Within r2SCAN+rVV10//rev-vdW-DF2, the reaction TiCpCl3* + H* → TiCl3* + CpH* on Al-terminated γ-TiAl(110) (remark: this method puts whole depositions too far uphill; the energy of spin polarization is rev-vdW-DF2's; the slab's lower magnetic state isn't used) is found to have an energy of reaction with all species adsorbed separately of 0.30 eV. CH3CH2CH2CH adsorbed on Si-terminated ZrSi2(021) (axes c < a < b) was studied in optB88-vdW//rev-vdW-DF2 (remark: the same calculation in rev-vdW-DF2 missed its lab check), where its E$_{f}$ (vs. CH$_{4}$(g), H$_{2}$(g)) equals 2.22 eV. the gas-phase dissociative electron attachment e⁻ + AlHEt2 → AlHEt + C2H5⁻ was studied in PBE0-D3(BJ)//ωB97X-D3(BJ) (remark: not checked against measurements), where its thermodynamic threshold energy at 0 K equals 3.46 eV. Within r²SCAN, a free-standing 2.97 nm thick (111) film of CoSi2 (Fm-3m) (29 atomic layers, both faces Si-terminated and cut 1.53 Å above the next Si layer, 300 K, current along [10-1], by projection on atomic spheres) is found to have a fraction of the ballistic conductance carried by layer 1 from the top (Si) of 2.0 %, a fraction of the ballistic conductance carried by layer 2 from the top (Si) of 1.4 %, a fraction of the ballistic conductance carried by layer 3 from the top (Co) of 8.6 %, a fraction of the ballistic conductance carried by layer 4 from the top (Si) of 1.1 %, a fraction of the ballistic conductance carried by layer 5 from the top (Si) of 1.0 % and a fraction of the ballistic conductance carried by layer 6 from the top (Co) of 8.0 %.